Calculated properties

lone Ag adatom on F/Si(111) with every first-layer Si atom bearing one F | PBEsol (remark: the same calculation in r2SCAN+rVV10 missed its lab check on barriers; an idealized termination) | hopping diffusion barrier in the easiest direction: 0.241 eV
Ta(CH3O)5(NH)* → Ta(CH3O)5* + NH* on the N-terminated ε-TaN(10-11) surface | r2SCAN+rVV10//rev-vdW-DF2 (remark: this method puts whole depositions too far uphill) | reaction energy (each species adsorbed separately): -0.93 eV
aqueous acid attack by H3O⁺ on cluster-modeled low-k organosilicate (Si(CH3)2(OH)-OH) with hydrolytic Si-O bond rupture, with 3 extra explicit water molecules and 1 M etchant, via an associative route | DLPNO-CCSD(T)/CBS//B3LYP-D4 plus ωB97M-V/SMD solvation (remark: this method missed its lab check; the change with temperature is unreliable; probably too high, as the hydronium must stay beside the bond) | log10 of the Eyring rate per bond in s⁻¹ (80 °C, 1 mol/L of etchant): -0.5 | log10 of the Eyring rate per bond in s⁻¹ (160 °C, 1 mol/L of etchant): 0.2
YF3(010) with one added YF3 unit, reaction Y* + 3 F* + 3 Hhfac(g) → Y(hfac)3(g) + 3 HF(g) at the added Y atom (originally bonded to 6 F), 1.66 nm² cell | rev-vdW-DF2//r2SCAN+rVV10 (remark: r2SCAN+rVV10 missed its lab check on which materials etch) | overall reaction energy per atom removed: 1.44 eV
SiHCl3(ads) → SiHCl2(ads) + Cl(ads) on iPr-dad-precovered (0.6 nm⁻²) Co/Si-terminated CoSi(100), 1.56 nm² cell, iPr-dad: 1,4-diisopropyl-1,4-diazabutadiene | r2SCAN+rVV10//rev-vdW-DF2 (remark: not checked against measurements; the energy of spin polarization is rev-vdW-DF2's; the slab's lower magnetic state isn't used) | reaction energy (each species adsorbed separately): -0.44 eV
reaction Ru(cymene)(chd)* → Ru(chd)* + cymene* on Ru(10-15) precovered with 5.9 NH per nm², 1.69 nm² cell, chd: 1,3-cyclohexadiene, cymene: p-cymene | RPBE//rev-vdW-DF2 (remark: the barrier may be far too high, as the path may not begin at the reactant's lowest pose; the layer rearranges into a higher form than its reference, and a lower one may exist; the search may have missed a lower arrangement of the layer) | energy of the transition state relative to the gas-phase reactant: 2.56 eV
free-standing defect-free h-BN monolayer with one Ta adatom, at 6% biaxial tensile strain, at the top of the penetration barrier | r2SCAN+rVV10 | distance from the sheet's mid-plane: 0.07 Å | Bader charge of Ta: 1.86 e | Hirshfeld moment of Ta: 0.81 μB | net spin moment: 1 μB | shortest Ta-N distance: 2.01 Å | shortest Ta-B distance: 2.12 Å
Ti/Cu(110) (single adatom, 3% biaxial tensile strain) | r2SCAN+rVV10 (remark: this method missed its lab check on metal adatoms; the adatom is metastable, as it's lower once it enters or rearranges the surface) | adsorption energy from the free atom (negative if bound): -4.079 eV
1T-HfS2, interstitial silver atom | r2SCAN+rVV10 with HSE06 band edges + a hydrogenic model with r2SCAN's band mass (remark: a lower state may be missing; less sure for a partly filled d or f shell) | transition level above valence band (+1/0): 1.83 eV | transition level below conduction band (+1/0): 0.02 eV
C diffusion along the coincidence interface of Cu(111) with Ti-terminated TiN(111), matched at 4:3 surface cells, rotated by 30°, TiN strained by -2.4% and -2.4% | PBEsol (remark: the same calculation in r2SCAN missed its lab check; an idealized interface) | segregation energy from its most stable site in bulk Cu (negative if bound): -2.19 eV
amorphous In-Ga oxide (In:Ga = 3:1), Ga atom (with a share of the trapped electrons; neighbours O at 1.86, 1.88 and 1.89 Å; nearest metal In at 2.74 Å; 1.31 Å from the defect) at an O vacancy with one H 3.6 Å away (charge -1; as H on metal; the missing O was bonded to 3 In and 1 Ga; the metals nearest to the vacant site are Ga at 1.3 Å, In at 1.7 Å, In at 2.6 Å, In at 2.6 Å and In at 3.7 Å) | LAK ΔSCF on r2SCAN geometries (remark: not checked against measurements; a learned potential made the glass; metals trap two of the electrons, and in HSE06 such forms are almost never as stable as charge +1; without the cell's charged background, about 0.2 eV higher per unit of positive charge) | core-level Ga 2p binding-energy shift (relative to its element's mean in the defect-free film): -0.14 eV
vapor-phase conversion of HfH2I2 and SiH4 into HfH3I and SiH3I by exchange of ligands | collision-limit rate theory on PW6B95-D3(BJ)//ωB97X-D3(BJ) (remark: not checked against measurements; no saddle was found, and the real rate may be far lower; a second search found a slower path, over a saddle) | log10 of an upper bound on the rate constant in cm³ molecule⁻¹ s⁻¹ (100 °C, high-pressure limit): -27.0 | log10 of an upper bound on the rate constant in cm³ molecule⁻¹ s⁻¹ (200 °C, high-pressure limit): -23.0 | log10 of an upper bound on the rate constant in cm³ molecule⁻¹ s⁻¹ (300 °C, high-pressure limit): -20.5 | log10 of an upper bound on the rate constant in cm³ molecule⁻¹ s⁻¹ (400 °C, high-pressure limit): -18.6
AuAl2 (Fm-3m, No. 225), vacancy-assisted beryllium migration, at an Al lattice site with a paired Al vacancy, rich limits bounded by the pure elements or by spontaneously forming vacancies, no competing compounds included | PBEsol on r2SCAN geometries (remark: the same calculation in r2SCAN missed its lab check; diffusion in real samples may be far faster) | activation energy of diffusion with equilibrium vacancies (Au-rich): 2.35 eV | activation energy of diffusion with equilibrium vacancies (Al-rich): 3.03 eV
formation of cyclo[C(CH3)CH2CH2CH2CH]* and H* from cyclo[C(CH3)CH2CH2CH2CH2]* on the HfN(100) facet with Hf/N termination | rev-vdW-DF2 (remark: this method missed its lab check) | activation barrier from the adsorbed reactant: 1.16 eV
Mg interstitial in a-Zn2SiO4, ensemble mean over amorphous models, lowest-energy site in each | r2SCAN (remark: not checked against measurements; a learned potential made the glass; charge or spin leaves the guest in some cells; a charge between them is left out, as it didn't stay on the guest) | transition level above valence band (+2/0): 2.35 eV
NbN (Fm-3m, No. 225), uniaxial tension along [111] superimposed on a constant hydrostatic pressure of 8 GPa, other stress components relaxed, stress and strain relative to the hydrostatic state | PBEsol (remark: not checked against measurements; in r2SCAN the structure is unstable, or nearly so, even before it's strained; another distortion may set in much earlier; earlier instabilities weren't tested) | ideal tensile strength (first peak of the true stress): 112.3 GPa | engineering tensile strain at the peak stress: 52.5 %
otherwise clean AlN(11-20), reaction H2(g) + C2H5* → H* + C2H6(g) (exchange with a surface group; the molecule's H atom bonds to the surface group's C atom, and the rest of the molecule stays on the surface) at a surface Al atom, a neighbouring N bears H, 1.07 nm² cell | r2SCAN+rVV10 (remark: its k-points omit Γ, so the gap may be too wide) | highest occupied level of the slab (before the step, relative to vacuum): -5.60 eV | lowest unoccupied level of the slab (before the step, relative to vacuum): -2.32 eV | highest occupied level of the slab (after the step, with any gaseous product gone, relative to vacuum): -5.75 eV | lowest unoccupied level of the slab (after the step, with any gaseous product gone, relative to vacuum): -2.32 eV
reactant complex of the gas-phase abstraction Ir(cod)Cp + CH3 → Ir(cyclo[CH2CH2CHCHCH2CHCHCH])Cp + CH4, doublet; cod: 1,5-cyclooctadiene | ωB97X-D3(BJ) | entropy at 298 K and 1 bar relative to the separated reactants: -98.1 J/(mol K) | total Hirshfeld charge on the first reactant's atoms: 0.00 e | net spin population on the first reactant's atoms: 0.02
the reaction Al(N(CH3)2)2(iPr-amd)* → Al(N(CH3)2)(iPr-amd)* + N(CH3)2* on Al-terminated NiAl(100), iPr-amd: N,N'-diisopropylacetamidinate | r2SCAN+rVV10//rev-vdW-DF2 (remark: the same calculation in rev-vdW-DF2 missed its lab check) | activation barrier from the adsorbed reactant: 0.64 eV | energy of the transition state relative to the gas-phase reactant: -2.64 eV
WSi2(110)/wz-ZnO(0001)/WSi2(110) stack in short circuit, 8 cation planes thick, tetragonal WSi2 strained to fit the film, abrupt single-domain model, planes counted from the interface that the polarization points away from | r2SCAN+rVV10 (remark: not checked against measurements; the electrode is strained by up to 5.8%) | density of states at the Fermi level in cation plane 7: 0.014 per eV per cation | density of states at the Fermi level in cation plane 8: 0.089 per eV per cation
Ge(100)-(2×1), with one SH and one H on each dimer, and every SH on the same side of the row, recoil ejection of H from the surface, kick along the outward normal to the H atom, which has 1 H-Ge bond to the surface and lies 0.89 Å below the highest atom, 1.28 nm² cell at 0 K | r2SCAN molecular dynamics (remark: this method missed its lab check on differences between elements' cohesive energies; from the kinematics of one elastic head-on hit from behind, so not a sputtering threshold) | minimum He ion energy to give the threshold recoil: 5.03 eV | minimum Ne ion energy to give the threshold recoil: 17.8 eV | minimum Ar ion energy to give the threshold recoil: 33.7 eV | minimum Kr ion energy to give the threshold recoil: 68.8 eV | minimum Xe ion energy to give the threshold recoil: 107 eV | minimum electron energy to give the threshold recoil: 1.49 keV
zircon-type HfSiO4, substitutional vanadium impurity at the silicon site | r2SCAN | Bader charge of the V atom (defect charge +1): 2.28 e | Bader charge of the V atom (defect charge 0): 2.10 e | Bader charge of the V atom (defect charge -1): 1.85 e | Bader charge of the V atom (defect charge -2): 1.51 e
amorphous phase of In-Ga-Zn-O with 5:1:6 cation stoichiometry, Zn atom (bonded to 6 O at 2.01 to 2.44 Å), defect-free quenched configuration #7 | LAK on r2SCAN geometries (remark: such values missed their lab check; a learned potential made the glass) | quadrupole coupling C_Q of ⁶⁷Zn: -21.9 MHz
uncovered (111) face of aluminum, band of the skeletal bend at C bonded to Al and O (mixed with the skeletal bend at Al bonded to 9 Al and C; one mode per cell) at the reacting site after the step Ru(dmbd)(CO)3 → Ru(dmbd)(CO)2* + CO* (dmbd = 2,3-dimethylbutadiene), A_cell = 1.1 nm² | r2SCAN+rVV10 (remark: such values missed their lab check in r2SCAN+rVV10; the product may have lower forms) | harmonic wavenumber: 315 cm-1 | harmonic wavenumber with D in place of H: 315 cm-1
Sc in place of one Ir atom 0.3 Å below the Al/Ir-terminated IrAl(110) surface | rev-vdW-DF2 (remark: this method missed its lab check on pure metals) | substitution energy (Sc taken from solid Sc, Ir returned to solid Ir): -0.41 eV | segregation energy (from the like site 4.4 Å deep, negative if this site is favored): -1.67 eV
ZrO2 (Pca21, No. 29), polar orthorhombic cell, lattice parameters b < c < a, shear along [001] on (110), other stresses fully relaxed | PBEsol | true shear stress (at 1.4% shear strain): 1.17 GPa | true shear stress (at 3.5% shear strain): 2.88 GPa | true shear stress (at 5.2% shear strain): 4.21 GPa | true shear stress (at 6.1% shear strain): 4.82 GPa | true shear stress (at 7% shear strain): 5.38 GPa | true shear stress (at 8.8% shear strain): 6.07 GPa
cubic BAs (F-43m), Co migration by the interstitial mechanism, path: the lowest for long-range travel, charge +1 | PBEsol (remark: not checked against measurements) | lowest principal value of the saddle's elastic dipole less the ground state's orientation average (positive if it expands the crystal): -0.7 eV | middle principal value of the saddle's elastic dipole less the ground state's orientation average (positive if it expands the crystal): 3.7 eV | highest principal value of the saddle's elastic dipole less the ground state's orientation average (positive if it expands the crystal): 5.7 eV
the reaction Hf(CH3O)* → Hf* + CH3O* on Si-terminated HfSi(210) (axes b < c < a) | rev-vdW-DF2 (remark: this method missed its lab check; the saddle has no imaginary mode on a rigid slab) | activation barrier from the adsorbed reactant: 1.50 eV
wurtzite GaN (P63mc, No. 186), boron–manganese defect pair (B_Ga–Mn_Ga), charge +2, spin 1, about Cs symmetry, nucleus: B with 3 N at 1.53 Å, part of the defect, 3.64 Å from the atom with the most spin | DD-PBE0 on HSE06 geometries | isotropic ¹¹B hyperfine coupling a: -0.14 MHz | axial ¹¹B hyperfine coupling b (A∥ = a + 2b): 0.53 MHz | quadrupole coupling eQVzz/h of ¹¹B: 3.58 MHz | net spin on the atom (in its Voronoi cell): 0.002 electrons
gaseous WCl4(OiPr)2, name: tetrachlorodiisopropoxotungsten | binary-encounter-Bethe (BEB) theory on Hartree-Fock orbitals with an ωB97M-V threshold (remark: not checked against measurements) | total electron-impact ionization cross section at 100 eV: 32.8 Å² | total electron-impact ionization cross section at 200 eV: 26.4 Å² | total electron-impact ionization cross section at 500 eV: 15.6 Å² | total electron-impact ionization cross section at 1000 eV: 9.47 Å²
GaP (F-43m, No. 216), As_Ga at the Ga core of the Lomer edge dislocation, Burgers vector 1/2⟨110⟩, line along ⟨110⟩, glide plane (001), core structure: 5/7 ring, one defect per 15.4 Å of line | HSE06 on r2SCAN geometries (remark: the same calculation in r2SCAN missed its lab check in Si; includes the potential of a charged line, which depends on the cell; the crystal between the cell's cores is strongly sheared) | binding energy to the dislocation (positive if they attract, Fermi level at mid-gap, charge +2 at the core and +1 in the bulk): 2.21 eV | binding energy to the dislocation (positive if they attract, charge +2): 2.53 eV
RuTi (Pm-3m), Hf on Ti's site | RPBE on r2SCAN geometries (remark: not checked against measurements) | solution energy (against bulk Hf and bulk Ti): 0.22 eV